First-principles data

We ran r²SCAN on the (110) surface of Cs3Te2Se2 (space group P-1) (13.1 Å film) and found that its calculated E_gap is 0.00 eV.
When the (010) facet of silver gold sulfide (Ag₃AuS₂) (space group Ibam) (12.7 Å film) is calculated with HSE06, the calculated direct gap E_g,dir is 2.369 eV.
When the point defect Zn_Al (next to 3 Ag and 9 Al) in AgCuAl₂ intermetallic (space group P3m1) (1 in 18) is calculated with LDA, the electronic DOS in a window of about ±0.4 eV centered on the Fermi energy is 0.288 states/eV per atom.
When Te₃As₄ (space group C2/m) is calculated with MS0, the electronic DOS in a window of about ±0.4 eV centered on the Fermi energy is 0.174 states/eV per atom.
We ran PBEsol on the (010) facet of YPd₆Zn₅ intermetallic (space group Cmmm) (12.3 Å film) and found that its γ_surf is 1.60 J/m2.
We ran r2SCAN+rVV10 on the (100) facet of MoIr₂Co intermetallic (space group I4/mmm) (5.7 Å film) (remark: doubtful: it includes the strain energy of another functional's geometry) and found that its γ_surf is 3.66 J/m2.
We ran HSE06 on a (100)-oriented film of lanthanum palladium antimonide (LaPdSb₂) (about 9 Å thick, with As for the outermost Sb) and found that its calculated E_gap is 0.00 eV.
We ran HSE06 on the (11-20) surface of YHfPt4Ga2 (space group P-6m2) (4.3 Å film) and found that its calculated E_gap is 0.00 eV.
We ran PBEsol on the (100) facet of yttrium copper oxide (Y₂Cu₂O₅) (space group C2/m) (22.9 Å film) and found that its electronic DOS in a window of about ±0.2 eV centered on the Fermi energy is 0.305 states/eV per atom.
When ordered PbSe₀.₃₇₅S₀.₆₂₅ (space group P2/m) is calculated with r²SCAN, the median optical excitation energy is 3.144 eV.
When the point defect Ga_Ge in RbGeFBr₂ (space group P2₁/m) (1 in 6) is calculated with MACE-MPA-0 (machine-learned potential), the energy of substitution is 0.10 eV.
When the (0001) facet of magnesium vanadium oxide (Mg₃V₂O₈) (space group R-3m) (4.6 Å film) is calculated with SevenNet-0 (machine-learned potential), the γ_surf is 1.51 J/m2.
When barium palladium copper phosphide (BaPdCu₅P₂) (space group P4/mmm) is calculated with r²SCAN, the electronic DOS in a window of about ±0.4 eV centered on the Fermi energy is 0.326 states/eV per atom.
We ran r²SCAN on a neutral Cu-on-In antisite in Pd4Cu3In2 (space group C2/m) (36-atom cell) and found that its electronic DOS in a window of about ±0.4 eV centered on the Fermi energy is 0.370 states/eV per atom.
When Hf₂PdAg₃ intermetallic (space group P4mm) is calculated with PBEsol, the electronic DOS in a window of about ±0.4 eV centered on the Fermi energy is 0.411 states/eV per atom.
We ran optPBE-vdW on a neutral Pb vacancy (site 4 of 7) in Pb7S5SeTe (space group Cm) (42-atom cell, from the pure elements) (remark: doubtful: it includes the strain energy of another functional's geometry) and found that its E_f is 2.29 eV.